DFT results

Crystal; Functional; Remark; Result
a-Y0.6Al0.4O1.5/gallium nitride heterojunction; r2SCAN with hybrid band edges; "a learned potential made the glass; this method failed a lab check: barrier for electrons"; electron barrier 1.86 eV
cubic rubidium fluoride (100) contacted by tetragonal tetrapalladium sulfide (110); r2SCAN+rVV10 with HSE06 band edges; this method failed a lab check: a barrier's change between two metals on one substrate; "electron barrier 3.06 eV; hole barrier 4.68 eV"
cubic Ca3SnO (110) contacted by hexagonal niobium diboride (10-11); r2SCAN+rVV10 with HSE06 band edges; this method failed a lab check: a barrier's change between two metals on one substrate; "electron barrier 0.707 eV; hole barrier -0.466 eV"
iridium (111)/yttrium orthovanadate (100) (zircon structure) interface; r2SCAN+rVV10 with HSE06 band edges; -; electron barrier 0.863 eV
rhombohedral barium titanate (11-20) contacted by NiAs-type rhodium monotelluride (10-10), coincidence cell 2; r2SCAN+rVV10 with HSE06 band edges; this method failed a lab check: a barrier's change between two metals on one substrate; "electron barrier 1.30 eV; hole barrier 2.37 eV"
scandium trialuminide (111)/sodium chloride (110) (rock salt structure) interface; r2SCAN+rVV10 with HSE06 band edges; -; electron barrier 2.51 eV
titanium/AlGaSb2 (001) metal-semiconductor junction; r2SCAN with HSE06 band edges; "this method failed a lab check: a barrier's change between two contacts on one III–V crystal; this method failed a lab check: a barrier's change between two nitrides or other such compounds on Si or Ge"; "electron barrier 0.381 eV; hole barrier 0.467 eV"
iron (110)/sodium oxide (111) (antifluorite structure) interface; r2SCAN+rVV10 with HSE06 band edges; -; electron barrier 2.46 eV
antifluorite potassium telluride (111) contacted by face-centered cubic aluminum (111); r2SCAN+rVV10 with HSE06 band edges; this method failed a lab check: a barrier's change between two metals on one substrate; "electron barrier 1.14 eV; hole barrier 1.64 eV"
tetragonal tribarium silicate (110) contacted by face-centered cubic gold (111), coincidence cell 2; r2SCAN+rVV10 with HSE06 band edges; this method failed a lab check: a barrier's change between two metals on one substrate; "electron barrier 3.06 eV; hole barrier 1.88 eV"
trigonal lanthanum oxide (0001) contacted by fcc cobalt (111); r2SCAN+rVV10 with HSE06 band edges; this method failed a lab check: a barrier's change between two metals on one substrate; "electron barrier 1.78 eV; hole barrier 3.49 eV"
rhombohedral Ca2PI (0001) contacted by hexagonal AuSn (0001); r2SCAN+rVV10 with HSE06 band edges; this method failed a lab check: a barrier's change between two metals on one substrate; "electron barrier 0.828 eV; hole barrier 1.50 eV"